DFT results

the first intermediate of H2O2-mediated aqueous oxidation of the Si-Sn bond in SiH2(OH)-SnH3, a cluster representing SiGeSn (3 further explicit waters, etchant at 1 mol/L, multistep oxidation; at this point: adduct) was studied in ωB97M-V/SMD//B3LYP-D4, where its Wiberg bond index of the Si–Sn bond to the leaving group equals 0.85, its IAO charge on the central Si atom equals 0.86 e and its intrinsic atomic orbital (IAO) charge of the departing tin equals 0.36 e.